montroydite (HgO) in Pnma (-1.5% uniaxial strain along [100]) was studied in HSE06@PBE, where its calculated minimum direct band gap equals 2.691 eV.